## non-crystalline Ga-Zn oxide of metal composition Ga:Zn = 1:2, O atom (bonded to 1 Ga and 3 Zn; 2.74 Å from the defect) at an O vacancy with one H 3.8 Å away (charge -1; as H on metal; the missing O was bonded to 2 Ga and 1 Zn; the metals nearest to the vacant site are Zn at 1.7 Å, Ga at 1.8 Å, Zn at 2.1 Å, Zn at 2.4 Å and Zn at 2.8 Å)
LAK on r2SCAN geometries results
remark: such values missed their lab check; a learned potential made the glass; metals trap two of the electrons, and in HSE06 such forms are almost never as stable as charge +1; the sign means little, as η is near 1
¹⁷O NMR quadrupolar coupling parameter C_Q: 0.95 MHz

## amorphous In-Ga-Zn-O (In:Ga:Zn = 4:1:1), O atom (bonded to 2 In, 1 Ga and 1 Zn at 1.83 to 2.33 Å), quenched, defect-free, sample ID 7
DFT (r2SCAN) results
remark: such values missed their lab check; a learned potential made the glass
¹⁷O NMR quadrupolar coupling parameter C_Q: -3.11 MHz
EFG asymmetry parameter η: 0.50

## amorphous In-Zn oxide (In:Zn = 1:3), O atom (bonded to 4 Zn; 3.97 Å from the defect) at interstitial H (charge +1; as a hydroxyl; nearest metals Zn at 2.3 Å, Zn at 2.4 Å, Zn at 2.5 Å, Zn at 2.8 Å and In at 3.3 Å)
LAK on r2SCAN geometries results
remark: such values missed their lab check; a learned potential made the glass; includes a lasting rearrangement of the glass
¹⁷O NMR quadrupolar coupling parameter C_Q: 2.32 MHz

## non-crystalline In-Ga oxide of metal composition In:Ga = 2:1, O atom (bonded to 2 In and 2 Ga; 3.26 Å from the defect) at an O vacancy holding one H (charge -1; as H on metal; the missing O was bonded to 4 In; nearest metals In at 2.0 Å, In at 2.2 Å, In at 2.4 Å, In at 2.6 Å and Ga at 3.4 Å)
DFT (r2SCAN) results
remark: such values missed their lab check; a learned potential made the glass; it may ionize in a larger cell; metals trap two of the electrons, and in HSE06 such forms are almost never as stable as charge +1; includes a lasting rearrangement of the glass
¹⁷O NMR quadrupolar coupling parameter C_Q: -2.13 MHz
EFG asymmetry parameter η: 0.79

## amorphous In-Ga-Zn oxide (In:Ga:Zn = 2:1:1), O atom (bonded to 3 In and 1 Ga; 3.62 Å from the defect) at an O vacancy with one H 2.1 Å away (charge -1; as H on metal; the missing O was bonded to 2 In and 1 Ga; the metals nearest to the vacant site are Ga at 1.5 Å, In at 1.7 Å, In at 2.3 Å, Ga at 3.8 Å and In at 3.9 Å)
HSE06 on r2SCAN geometries results
remark: such values missed their lab check; a learned potential made the glass; metals trap two of the electrons, and in HSE06 such forms are almost never as stable as charge +1
¹⁷O NMR quadrupolar coupling parameter C_Q: 3.09 MHz

## non-crystalline In-Zn oxide of metal composition In:Zn = 1:5, O atom (bonded to 1 In and 2 Zn; 2.76 Å from the defect) at interstitial H (charge +1; as a hydroxyl; nearest metals Zn at 2.4 Å, Zn at 2.4 Å, Zn at 2.6 Å, Zn at 2.6 Å and In at 2.7 Å)
DFT (r2SCAN) results
remark: such values missed their lab check; a learned potential made the glass
¹⁷O NMR quadrupolar coupling parameter C_Q: 3.00 MHz
EFG asymmetry parameter η: 0.75

## amorphous In-Ga-Zn-O (In:Ga:Zn = 10:1:1), O atom (bonded to 4 In; 2.94 Å from the defect) at an O vacancy holding two H (charge +2; as one H on metal and a hydroxyl; the missing O was bonded to 3 In and 1 Ga; nearest metals Ga at 1.8 Å, In at 2.2 Å, In at 2.5 Å, In at 2.8 Å and In at 3.6 Å)
DFT (r2SCAN) results
remark: such values missed their lab check; a learned potential made the glass; includes a lasting rearrangement of the glass
¹⁷O NMR quadrupolar coupling parameter C_Q: -2.54 MHz
EFG asymmetry parameter η: 0.69

## amorphous In-Ga-Zn-O (In:Ga:Zn = 1:4:1), O atom (bonded to 3 Ga at 1.83 to 2.10 Å), quenched, defect-free, sample ID 4
DFT (r2SCAN) results
remark: such values missed their lab check; a learned potential made the glass
¹⁷O NMR quadrupolar coupling parameter C_Q: 5.50 MHz
EFG asymmetry parameter η: 0.26

## amorphous In-Ga-Zn-O (In:Ga:Zn = 3:1:1), O atom (bonded to 2 In and 2 Zn; 3.31 Å from the defect) at an O vacancy (charge +2; the missing O was bonded to 3 In and 1 Zn; nearest metals In at 2.5 Å, In at 2.6 Å, Zn at 2.7 Å, In at 2.9 Å and In at 3.4 Å)
LAK on r2SCAN geometries results
remark: such values missed their lab check; a learned potential made the glass; the sign means little, as η is near 1
¹⁷O NMR quadrupolar coupling parameter C_Q: 1.99 MHz

## amorphous In-Ga-Zn-O (In:Ga:Zn = 5:1:3), O atom (bonded to 2 In and 1 Ga; 2.39 Å from the defect) at interstitial H (charge -1; as a hydroxyl; nearest metals In at 2.5 Å, In at 2.6 Å, In at 2.6 Å, Ga at 2.7 Å and Zn at 3.0 Å)
HSE06 on r2SCAN geometries results
remark: such values missed their lab check; a learned potential made the glass; it may ionize in a larger cell; metals trap two of the electrons, and in HSE06 such forms are almost never as stable as charge +1
¹⁷O NMR quadrupolar coupling parameter C_Q: 5.66 MHz

## amorphous Ga-Zn oxide (Ga:Zn = 5:1), O atom (bonded to 2 Ga and 1 Zn; 3.18 Å from the defect) at an O vacancy holding one H (charge +1; as H on metal; the missing O was bonded to 3 Ga; nearest metals Ga at 1.6 Å, Ga at 1.9 Å, Ga at 3.0 Å, Ga at 3.2 Å and Ga at 3.6 Å)
HSE06 on r2SCAN geometries results
remark: such values missed their lab check; a learned potential made the glass; includes a lasting rearrangement of the glass; the sign means little, as η is near 1
¹⁷O NMR quadrupolar coupling parameter C_Q: 5.78 MHz

## amorphous In-Ga-Zn-O (In:Ga:Zn = 1:3:2), O atom (bonded to 3 Ga; 3.14 Å from the defect) at an O vacancy (charge 0; the missing O was bonded to 2 Ga and 1 Zn; nearest metals Ga at 1.7 Å, Ga at 1.7 Å, Zn at 2.8 Å, Ga at 3.2 Å and Ga at 3.3 Å)
DFT (r2SCAN) results
remark: such values missed their lab check; a learned potential made the glass
¹⁷O NMR quadrupolar coupling parameter C_Q: 4.99 MHz
EFG asymmetry parameter η: 0.19

## non-crystalline In-Ga oxide of metal composition In:Ga = 1:1, O atom (bonded to 3 In and 1 Ga at 1.99 to 2.26 Å) (the lower in coupling of 2 such), quenched, defect-free, sample ID 6
DFT (r2SCAN) results
remark: such values missed their lab check; a learned potential made the glass
¹⁷O NMR quadrupolar coupling parameter C_Q: -1.94 MHz
EFG asymmetry parameter η: 0.30

## amorphous In-Ga-Zn-O (In:Ga:Zn = 1:1:2), O atom (bonded to 1 In and 2 Ga; 3.51 Å from the defect) at an O vacancy (charge +2; the missing O was bonded to 1 Ga and 2 Zn; nearest metals Zn at 2.4 Å, Zn at 2.5 Å, Ga at 3.0 Å, Zn at 3.1 Å and Ga at 3.3 Å)
DFT (r2SCAN) results
remark: such values missed their lab check; a learned potential made the glass
¹⁷O NMR quadrupolar coupling parameter C_Q: 5.51 MHz
EFG asymmetry parameter η: 0.17

## non-crystalline Ga-Zn oxide of metal composition Ga:Zn = 1:1, O atom (bonded to 2 Ga and 1 Zn at 1.85 to 1.91 Å), quenched, defect-free, sample ID 4
DFT (r2SCAN) results
remark: such values missed their lab check; a learned potential made the glass
¹⁷O NMR quadrupolar coupling parameter C_Q: 5.45 MHz
EFG asymmetry parameter η: 0.74

## low-density amorphous InGaZnO4 (4.75 g/cm³), O atom (bonded to 2 In, 1 Ga and 1 Zn; to 1 In, 1 Ga and 1 Zn without the defect; 3.09 Å from the defect) at an O vacancy (charge 0; the missing O was bonded to 2 In and 1 Ga; nearest metals Ga at 1.4 Å, In at 2.0 Å, In at 2.0 Å, Ga at 3.1 Å and Zn at 3.1 Å)
DFT (r2SCAN) results
remark: such values missed their lab check; a learned potential made the glass
¹⁷O NMR quadrupolar coupling parameter C_Q: -3.08 MHz
EFG asymmetry parameter η: 0.89

## amorphous In-Ga-Zn-O (In:Ga:Zn = 5:1:6), O atom (bonded to 4 In; 3.44 Å from the defect) at an O vacancy with one H 2.5 Å away (charge -1; as H on metal; the missing O was bonded to 3 In; the metals nearest to the vacant site are In at 1.9 Å, In at 2.2 Å, In at 2.4 Å, In at 2.5 Å and Ga at 3.6 Å)
HSE06 on r2SCAN geometries results
remark: such values missed their lab check; a learned potential made the glass; it may ionize in a larger cell; metals trap two of the electrons, and in HSE06 such forms are almost never as stable as charge +1; includes a lasting rearrangement of the glass
¹⁷O NMR quadrupolar coupling parameter C_Q: 2.43 MHz

## am-Ga2O3, O atom (bonded to 3 Ga; 3.93 Å from the defect) at an O vacancy (charge 0; the missing O was bonded to 2 Ga; nearest metals Ga at 1.4 Å, Ga at 1.6 Å, Ga at 2.7 Å, Ga at 3.6 Å and Ga at 3.6 Å)
LAK on r2SCAN geometries results
remark: such values missed their lab check; a learned potential made the glass
¹⁷O NMR quadrupolar coupling parameter C_Q: 4.78 MHz

## amorphous In-Ga-Zn-O (In:Ga:Zn = 2:3:1), O atom (bonded to 2 In and 1 Ga; 2.67 Å from the defect) at an O vacancy (charge +2; the missing O was bonded to 4 In; nearest metals In at 2.2 Å, In at 2.4 Å, In at 2.6 Å, Ga at 2.7 Å and In at 2.8 Å)
HSE06 on r2SCAN geometries results
remark: such values missed their lab check; a learned potential made the glass
¹⁷O NMR quadrupolar coupling parameter C_Q: 5.81 MHz

## amorphous In-Ga-Zn-O (In:Ga:Zn = 1:1:4), O atom (bonded to 1 In, 2 Ga and 1 Zn; to 1 In, 1 Ga and 1 Zn without the defect; 3.21 Å from the defect) at an O vacancy with one H 4.2 Å away (charge -1; as H on metal; the missing O was bonded to 1 In and 3 Zn; the metals nearest to the vacant site are Ga at 1.5 Å, In at 1.8 Å, Zn at 2.5 Å, Zn at 2.6 Å and Zn at 3.3 Å)
HSE06 on r2SCAN geometries results
remark: such values missed their lab check; a learned potential made the glass; metals trap two of the electrons, and in HSE06 such forms are almost never as stable as charge +1
¹⁷O NMR quadrupolar coupling parameter C_Q: 3.28 MHz

## non-crystalline In-Zn oxide of metal composition In:Zn = 1:2, O atom (bonded to 1 In and 4 Zn; to 1 In and 3 Zn without the defect; 3.31 Å from the defect) at an O vacancy (charge 0; the missing O was bonded to 5 Zn; nearest metals Zn at 1.7 Å, Zn at 1.8 Å, Zn at 2.0 Å, Zn at 2.1 Å and Zn at 2.5 Å)
LAK on r2SCAN geometries results
remark: such values missed their lab check; a learned potential made the glass; it may ionize in a larger cell
¹⁷O NMR quadrupolar coupling parameter C_Q: 1.57 MHz

## amorphous Ga-Zn oxide (Ga:Zn = 2:1), O atom (bonded to 1 Ga and 2 Zn; 3.92 Å from the defect) at interstitial H (charge +1; as a hydroxyl; nearest metals Ga at 2.4 Å, Zn at 2.5 Å, Zn at 2.6 Å, Ga at 2.8 Å and Ga at 3.1 Å)
DFT (r2SCAN) results
remark: such values missed their lab check; a learned potential made the glass
¹⁷O NMR quadrupolar coupling parameter C_Q: 5.58 MHz
EFG asymmetry parameter η: 0.51

## amorphous In-Ga-Zn oxide (In:Ga:Zn = 2:1:3), O atom (bonded to 1 In, 1 Ga and 2 Zn; 3.09 Å from the defect) at interstitial H (charge -1; as a hydroxyl; nearest metals Zn at 2.5 Å, Zn at 2.6 Å, In at 2.8 Å, Ga at 3.0 Å and In at 3.2 Å)
LAK on r2SCAN geometries results
remark: such values missed their lab check; a learned potential made the glass; it may ionize in a larger cell; metals trap two of the electrons, and in HSE06 such forms are almost never as stable as charge +1; includes a lasting rearrangement of the glass; the sign means little, as η is near 1
¹⁷O NMR quadrupolar coupling parameter C_Q: -1.99 MHz

## non-crystalline In-Ga oxide of metal composition In:Ga = 3:1, O atom (bonded to 2 In and 1 Ga; 3.12 Å from the defect) at an O vacancy (charge 0; the missing O was bonded to 2 In and 1 Ga; nearest metals In at 1.6 Å, Ga at 1.6 Å, In at 2.3 Å, In at 3.2 Å and Ga at 3.5 Å)
LAK on r2SCAN geometries results
remark: such values missed their lab check; a learned potential made the glass
¹⁷O NMR quadrupolar coupling parameter C_Q: 3.04 MHz

## amorphous In-Zn oxide (In:Zn = 5:1), O atom (bonded to 3 In and 1 Zn at 2.07 to 2.23 Å), defect-free, quenched sample 4
HSE06 on r2SCAN geometries results
remark: such values missed their lab check; a learned potential made the glass
¹⁷O NMR quadrupolar coupling parameter C_Q: 1.32 MHz

## non-crystalline Ga-Zn oxide of metal composition Ga:Zn = 1:5, O atom (bonded to 1 Ga and 3 Zn; 2.92 Å from the defect) at an O vacancy (charge 0; the missing O was bonded to 1 Ga and 3 Zn; nearest metals Zn at 1.4 Å, Zn at 1.8 Å, Zn at 1.9 Å, Ga at 3.0 Å and Zn at 3.4 Å)
DFT (r2SCAN) results
remark: such values missed their lab check; a learned potential made the glass; includes a lasting rearrangement of the glass
¹⁷O NMR quadrupolar coupling parameter C_Q: -4.32 MHz
EFG asymmetry parameter η: 0.46

## amorphous In-Ga-Zn oxide (In:Ga:Zn = 3:1:2), O atom (bonded to 2 In and 2 Zn; 3.87 Å from the defect) at interstitial H (charge +1; as a hydroxyl; nearest metals In at 2.4 Å, In at 2.4 Å, Ga at 2.4 Å, Zn at 2.6 Å and Zn at 3.2 Å)
LAK on r2SCAN geometries results
remark: such values missed their lab check; a learned potential made the glass; the sign means little, as η is near 1
¹⁷O NMR quadrupolar coupling parameter C_Q: 2.10 MHz

## amorphous In-Zn oxide (In:Zn = 2:1), O atom (bonded to 3 In and 1 Zn; 2.90 Å from the defect) at an O vacancy (charge 0; the missing O was bonded to 3 In; nearest metals In at 1.9 Å, In at 2.0 Å, In at 2.5 Å, Zn at 3.0 Å and Zn at 3.1 Å)
LAK on r2SCAN geometries results
remark: such values missed their lab check; a learned potential made the glass
¹⁷O NMR quadrupolar coupling parameter C_Q: 1.39 MHz

## non-crystalline In-Zn oxide of metal composition In:Zn = 1:1, O atom (bonded to 2 In and 2 Zn; 3.40 Å from the defect) at an O vacancy holding one H (charge -1; as H on metal; the missing O was bonded to 1 In and 3 Zn; nearest metals Zn at 2.2 Å, Zn at 2.2 Å, Zn at 2.2 Å, In at 2.3 Å and Zn at 2.7 Å)
HSE06 on r2SCAN geometries results
remark: such values missed their lab check; a learned potential made the glass; it may ionize in a larger cell; metals trap two of the electrons, and in HSE06 such forms are almost never as stable as charge +1
¹⁷O NMR quadrupolar coupling parameter C_Q: 3.05 MHz

## amorphous In-Ga-Zn-O (In:Ga:Zn = 1:2:1), O atom (bonded to 1 In and 2 Ga; 2.84 Å from the defect) at an O vacancy holding one H (charge +1; as H on metal; the missing O was bonded to 2 Ga and 1 Zn; nearest metals Ga at 1.7 Å, Zn at 2.2 Å, Ga at 2.9 Å, Ga at 3.0 Å and Zn at 3.3 Å)
DFT (r2SCAN) results
remark: such values missed their lab check; a learned potential made the glass; includes a lasting rearrangement of the glass
¹⁷O NMR quadrupolar coupling parameter C_Q: 6.01 MHz
EFG asymmetry parameter η: 0.57

## amorphous In-Ga-Zn-O (In:Ga:Zn = 3:2:1), O atom (bonded to 2 In and 1 Ga; 3.97 Å from the defect) at interstitial H (charge +1; as a hydroxyl; nearest metals Ga at 2.2 Å, Ga at 2.4 Å, Zn at 2.5 Å, In at 3.0 Å and In at 3.0 Å)
DFT (r2SCAN) results
remark: such values missed their lab check; a learned potential made the glass
¹⁷O NMR quadrupolar coupling parameter C_Q: 5.13 MHz
EFG asymmetry parameter η: 0.37

## amorphous In-Ga oxide (In:Ga = 1:2), O atom (bonded to 3 In and 1 Ga; 2.93 Å from the defect) at an O vacancy (charge +2; the missing O was bonded to 2 In and 1 Ga; nearest metals Ga at 2.0 Å, In at 2.1 Å, In at 2.5 Å, In at 3.0 Å and In at 3.2 Å)
HSE06 on r2SCAN geometries results
remark: such values missed their lab check; a learned potential made the glass
¹⁷O NMR quadrupolar coupling parameter C_Q: 3.15 MHz